At the r2SCAN level, a neutral vacant Nb site in NbMo6 in R-3, no. 148 (simulation box of 35 atoms) shows a density of states within about 0.4 eV of the Fermi energy of 0.595 states/eV per atom.
At the HSE06 level, Ta4N5 in I4/m, no. 87 shows a density of states within about 0.4 eV of the Fermi energy of 0.149 states/eV per atom.
According to PBEsol, a Ru-on-Co substitution (site 1 of 2) in Co2NiCuAl4 in Pmm2, no. 25 (1-in-8 replacement) has a density of states within about 0.4 eV of the Fermi energy of 0.411 states/eV per atom.
At the HSE06 level, a neutral vacant Ti site in Ag2CuTiS4 in I-42m, no. 121 (simulation box of 40 atoms) (remark: doubtful: the average over energy may be far from the value at the Fermi level itself, and can even change the other way) shows a density of states within about 0.4 eV of the Fermi energy of 0.436 states/eV per atom.
At the r2SCAN level, a Li-on-Mg substitution in MgNi2In in P4/mmm, no. 123 (1-in-8 replacement) shows a density of states within about 0.4 eV of the Fermi energy of 0.506 states/eV per atom.
At the WC level, W substituting for Ta (next to 2 Nb, 8 Ta and 4 V) in Ta3NbV in C2/m (8.33% W) (remark: doubtful: the k-mesh, or the interpolation on it, may be too coarse) shows a density of states within about 0.4 eV of the Fermi energy of 1.339 states/eV per atom.
At the PBEsol level, an As-on-Sn substitution in AuAgSn4 in C2/m, no. 12 (1-in-16 replacement) shows a density of states within about 0.4 eV of the Fermi energy of 0.433 states/eV per atom.
At the vdW-DF level, a neutral vacant Ta site (site 1 of 2) in Ti3Ta2Nb2Ru7 in Pm, no. 6 (simulation box of 28 atoms) shows a density of states within about 0.4 eV of the Fermi energy of 0.682 states/eV per atom.
At the PBEsol level, Ti5MoSi2 in P-4m2 shows a density of states within about 0.4 eV of the Fermi energy of 1.299 states/eV per atom.
At the MVS level, a neutral Ca vacancy in CaY2HfP4 in P2/m (32-atom cell) shows a density of states within about 0.4 eV of the Fermi energy of 0.261 states/eV per atom.
At the r2SCAN level, Y6AuSe5 in C2/m, no. 12 shows a density of states within about 0.4 eV of the Fermi energy of 0.351 states/eV per atom.
At the HSE06 level, a neutral vacant Y site in Y3Au2Ag3 in P31m, no. 157 (simulation box of 24 atoms) shows a density of states within about 0.4 eV of the Fermi energy of 0.522 states/eV per atom.
At the HSE12 level, a neutral C vacancy (site 3 of 6) in Hf3ZrC3N in Cm (48-atom cell) shows a density of states within about 0.4 eV of the Fermi energy of 0.143 states/eV per atom.
According to HSE06, Fe3Co5 in I4/mmm, no. 139 has a density of states within about 0.4 eV of the Fermi energy of 0.372 states/eV per atom, a spin polarisation in the vicinity of the Fermi level of -39.99 % and a max. atomic spin moment m_s of 3.160 μB.
At the PBEsol level, Y3Pd8Au in Cm shows a density of states within about 0.4 eV of the Fermi energy of 0.500 states/eV per atom.
According to r2SCAN+rVV10, CoNi2CuAl4 in R-3m, no. 166 has a density of states within about 0.4 eV of the Fermi energy of 0.357 states/eV per atom.